DFT results

[HSE12s+SOC] Ca2MgAsSb (space group Cmc21, no. 36): calculated band gap = 1.52 eV